At the r²SCAN level, the P–vacancy complex in W (tungsten) in Im-3m, #229 (P next to 14 W) (remark: rough, from a coarse k-mesh) shows a V_rel of -3.9 Å³.